[optB88-vdW] ordered Si0.5Ge2.5C (P3m1): ΔHf = 0.98 eV/atom
[PBE+D3] CuAg2TeS3I (Cm): ΔHf = -0.19 eV/atom
[PBE] intermetallic IrCuAl (C2/m): ΔHf = -0.37 eV/atom
[LDA] BaCO3 (barium carbonate) (P63/mmc): ΔHf = -2.47 eV/atom; vs experiment: BaCO3 (witherite, Pnma): formation enthalpy -1216.3 kJ/mol (298 K)
[WC] TiCrC (R3m): ΔHf = -0.40 eV/atom
[r2SCAN] SnSSe, two-dimensional crystal: ΔHf = -0.44 eV/atom
[PBEsol] intermetallic Ti2AlCu (P4/mmm): ΔHf = -0.26 eV/atom
[SevenNet-0 (machine-learned potential)] Ta5HfC3Si3 (Cm): ΔHf = -0.55 eV/atom